DFT-PBE gives the H₃CO–Si–Si–F dimer under +1% strain a strain plus steric repulsion energy of 0.23 eV per dimer and an ionization energy of 4.93 eV.
VASP (PBE+U) predicts that Mo(100)|MnO|MgO at −0.3% strain has a work function of 2.79 eV, an ordering energy of -53.1 meV, a film force per unit width of 2.31 N/m and a work per unit area to separate the interface into two free surfaces of 2.53 J m-2.
r2SCAN ΔSCF with a full core hole gives the +2% strained F-Si(CH₂)-O-Si-CH₃ dimer an O 1s chemical shift of -0.60 eV, a ΔBE(Si 2p, left atom) of 1.89 eV and a right-atom Si 2p BE shift of 1.16 eV.
r2SCAN+rVV10 gives Br₂Te₂Zn₃ [Cm] a formation energy from the elements of -0.68 eV/atom.
Quantum ESPRESSO (PBE, equivalent core) gives the H₃CO–Si(NH)(O)–S–Si–H surface dimer under +0.8% strain an O 1s chemical shift of 0.76 eV and a ΔBE(Si 2p, left atom) of 2.98 eV.
DFT-r2SCAN predicts that As₂CsW₂ [I4/mmm] has a cell volume per atom of 24.5 Å3/atom.
PET-MAD, on structures that it relaxed and DFT didn't predicts that Ca₂Rh₂Sm (001) [C2/m] (remark: on (001), nearest to Rh) has a dissociative adsorption barrier of gas-phase N₂ (MLIP, on MLIP-relaxed structures) of 0.14 eV, a ΔE‡(N₂* dissociation, MLIP//MLIP) of 0.69 eV, a transition-state energy for N₂ dissociation (MLIP energies and geometries) of 0.14 eV and a dissociative adsorption energy of N₂ with fragments on neighboring sites, relaxed and evaluated with a machine-learned potential of -1.03 eV.
DFT-r2SCAN predicts that Ga₂In₂Ir₃ [P4/mmm] has a G of 73 GPa and an elastic modulus of 193 GPa.